First-principles data

Crystal, Symmetry, System, Method, Wire-grid extinction ratio at 365 nm [dB], Wire-grid transmittance at 365 nm [%]
Pd2Te, "Pnma, #62", -, "Meep, on r2SCAN", 22.4, 65
Ca2Au6Si, "Fm-3m, #225", -, "Meep, on r2SCAN", 13.1, 57
Mg3UN4, "Cmmm, #65", -, "Meep, on r2SCAN with the gap of HSE06", 3.9, 90
Ba2CuSi2O7, P-421m, -, "Meep, on r2SCAN+U with the gap of HSE06", 0.0, 96
HfIn4C4, "P-3m1, #164", -, "Meep, on r2SCAN", 32.2, 64
Cu6AgGa6, Immm, -, "Meep, on r2SCAN", 26.2, 72
Sc2Zr3C4, "C2/m, #12", -, "Meep, on r2SCAN", 21.9, 67
TbZnAl, P63/mmc, -, "Meep, on r2SCAN", 30.9, 65
Ti4MnRu3, P4/mmm, -, "Meep, on r2SCAN", 43.4, 63
Sc4GeN3, "P63/mmc, #194", -, "Meep, on r2SCAN", 16.7, 67
In2V2O7, "C2/m, #12", "gap: G0W0, wavelength: 365, period: 100, width: 30, height: 150", "Meep, on r2SCAN+U with the gap of VASP's G0W0 from r2SCAN", 1.7, 90
HfZr2Cu, "Cmcm, #63", -, "Meep, on r2SCAN", 25.5, 67
Fe2Co3Ga, "P-3m1, #164", -, "Meep, on r2SCAN", 32.4, 68
TmTe5, "Cmcm, #63", -, "Meep, on r2SCAN", 17.5, 65
IrVO5, "C2/c, #15", -, "Meep, on r2SCAN+U", 15.5, 69
Fe2MoAl, "Fm-3m, #225", -, "Meep, on r2SCAN", 36.8, 68